Simulation summary

With LAK on r2SCAN geometries, we obtain for an O atom (bonded to 2 In and 1 Ga; 1.52 Å from the defect) at interstitial H (charge +1; as a hydroxyl; nearest metals Ga at 2.5 Å, In at 2.6 Å, In at 2.7 Å, In at 2.9 Å and Ga at 2.9 Å) in amorphous InGaZnO₄ (a-InGaZnO₄) (remark: such values missed their lab check; a learned potential made the glass; includes a lasting rearrangement of the glass) a quadrupole coupling C_Q of ¹⁷O of -2.51 MHz.